Computed values

Within rev-vdW-DF2, the reaction RhO(CH2CHCH2)* → RhO* + CH2CHCH2* on Rh(100) (remark: this method missed its lab check) is found to have a barrier height from the adsorbed reactant to the transition state of 0.32 eV. Within optB88-vdW//rev-vdW-DF2, the WBr* → W* + Br* elementary step on the (112) facet of tetragonal WSi2 (Si termination, 14.5 Si/nm² precoverage) (A = 1.24 nm²) (remark: the same calculation in rev-vdW-DF2 missed its lab check on clean surfaces' barriers; the surface itself rearranges; the layer rearranges into a lower form than its reference; the barrier may be too high, as the path starts above the reactants' lowest state; the search may have missed a lower arrangement of the layer) is found to have a barrier height from the adsorbed reactant to the transition state of 0.93 eV.